| Compound | Space group | System | Theory | Result | measured |
|---|---|---|---|---|---|
| Si6Ge3CSn2 | #8 | -2.25% biaxial strain in the (001) plane | r2SCAN meta-GGA | lattice constant a 16.62 angstrom; cell parameter along the b axis 3.810 angstrom; cell parameter along the c axis 7.943 angstrom; theoretical density 4.311 g/cc; average nearest-neighbor distance ⟨dNN⟩ 2.265 angstrom; distance from germanium to the closest atom in its first coordination shell 2.052 angstrom | - |
| Na3ScF2Cl4 | #139 | - | r2SCAN meta-GGA | lattice constant a 8.584 angstrom; cell parameter along the c axis 8.087 angstrom; theoretical density 1.637 g/cc; average nearest-neighbor distance ⟨dNN⟩ 2.347 angstrom | - |
| Li2TeO3 | Cc | +0.5% biaxial strain in the (100) plane | DFT-LDA | lattice constant a 5.410 angstrom; cell parameter along the b axis 9.297 angstrom; cell parameter along the c axis 6.150 angstrom; theoretical density 4.445 g/cc; average nearest-neighbor distance ⟨dNN⟩ 1.912 angstrom; distance from oxygen to the closest atom in its first coordination shell 1.887 angstrom | - |
| W8CoNiSi2 (tungsten cobalt nickel silicide) | #89 | -1.5% biaxial strain in the (001) plane | DFT (PBEsol) | lattice constant a 5.817 angstrom; cell parameter along the c axis 4.893 angstrom; theoretical density 16.49 g/cc; average nearest-neighbor distance ⟨dNN⟩ 2.474 angstrom; distance from cobalt to the closest atom in its first coordination shell 2.447 angstrom; distance from Co to its farthest first-shell neighbor 2.488 angstrom | - |
| HfZr2CN2 | #156 | at 4 GPa | DFT (PBE) | lattice constant a 3.250 angstrom; cell parameter along the c axis 7.941 angstrom; theoretical density 9.165 g/cc; average nearest-neighbor distance ⟨dNN⟩ 2.281 angstrom; distance from nitrogen to the closest atom in its first coordination shell 2.272 angstrom; distance from N to its farthest first-shell neighbor 2.326 angstrom | - |
| AuNiSn2 | P-6m2 | -1.2% biaxial strain in the (0001) plane | DFT (PBE) | lattice constant a 4.109 angstrom; cell parameter along the c axis 11.02 angstrom; theoretical density 10.16 g/cc; average nearest-neighbor distance ⟨dNN⟩ 2.643 angstrom; distance from gold to the closest atom in its first coordination shell 2.711 angstrom; distance from Au to its farthest first-shell neighbor 3.121 angstrom | - |
| LaYAl2O6 (lanthanum yttrium aluminum oxide) | #155 | +2.4% uniaxial strain along [11-20] | r2SCAN meta-GGA | lattice constant a 5.323 angstrom; cell parameter along the c axis 12.88 angstrom; theoretical density 5.864 g/cc; average nearest-neighbor distance ⟨dNN⟩ 1.989 angstrom; mean strain normal to the load axis -0.471 % | - |
| Lu-Ni-Al compound Lu3Ni8Al | #194 | - | DFT (PBE) | lattice constant a 4.984 angstrom; cell parameter along the c axis 15.84 angstrom | - |
| SnGeSb4Te8 | #8 | -1.2% biaxial strain in the (001) plane | DFT (PBEsol) | lattice constant a 13.44 angstrom; cell parameter along the b axis 5.960 angstrom; cell parameter along the c axis 12.20 angstrom; theoretical density 6.359 g/cc; average nearest-neighbor distance ⟨dNN⟩ 2.876 angstrom; distance from tin to the closest atom in its first coordination shell 2.882 angstrom | - |
| VSnSe4 (vanadium tin selenide) | #164 | +0.75% biaxial strain in the (0001) plane | PBE+D3(BJ) | lattice constant a 3.676 angstrom; cell parameter along the c axis 11.54 angstrom; theoretical density 5.972 g/cc; average nearest-neighbor distance ⟨dNN⟩ 2.618 angstrom; distance from vanadium to the closest atom in its first coordination shell 2.550 angstrom; distance from V to its farthest first-shell neighbor 2.550 angstrom | - |
| CaCN2 | R-3m | - | r2SCAN meta-GGA | lattice constant a 3.689 angstrom; cell parameter along the c axis 14.83 angstrom; theoretical density 2.284 g/cc; average nearest-neighbor distance ⟨dNN⟩ 1.539 angstrom | a = 3.67, c = 14.85 Å (CsCl2I type), density 2.29 g/cm³ (given as specific gravity) |
| Zr3NbTi4Si8 (zirconium niobium titanium silicide) | #25 | -1.6% biaxial strain in the (001) plane | DFT (PBE) | lattice constant a 3.679 angstrom; cell parameter along the b axis 7.519 angstrom; cell parameter along the c axis 9.243 angstrom; theoretical density 5.084 g/cc; average nearest-neighbor distance ⟨dNN⟩ 2.605 angstrom; distance from zirconium to the closest atom in its first coordination shell 2.675 angstrom | - |